Computed values

Compound & Space group & Functional & Result \\
\hline
C11H9BrN4S & Pc & HSE06 & calculated least direct gap 3.37 eV; calculated band gap with spin-orbit coupling 3.34 eV \\
Mg$_2$CaBaSi$_2$ & P-3m1, No. 164 & r²SCAN & reflectance (450 nm) 47 %; reflectance (550 nm) 45 %; reflectance (633 nm) 48 %; reflectance (650 nm) 47 % \\
ZrCuKS$_3$ & Cmcm, No. 63 & r²SCAN & quadrupole coupling size (Cu) 3.75 MHz; highest NQR line (Cu) 1.89 MHz; field gradient Vzz (Zr) 2.64 ×10²¹ V/m²; field gradient's asymmetry (Zr) 0.11; quadrupole coupling size (Zr) 11.3 MHz; highest NQR line (Zr) 3.37 MHz \\
La2PtSi & P21/m & r²SCAN & nearest neighbours (Pt–Si) 2.67 Å; nearest neighbours (La–Pt) 3.11 Å; nearest neighbours (La–Si) 3.12 Å \\
NiSrGe & C2/m, No. 12 & r²SCAN & formation energy -0.55 eV per atom \\
Bi$_4$In$_3$Ba & C2/m, No. 12 & r2SCAN+rVV10 & elastic constant (C46) 2.0 GPa \\
Ni9Ge2S2 & I-4m2 & r²SCAN & colour CIELAB (L*) 84; colour CIELAB (a*) 0.00; colour CIELAB (b*) 9; colour CIELAB (C*) 9 \\
VCuAgO$_4$ & I-4, No. 82 & HSE06 & calculated least direct gap 2.61 eV \\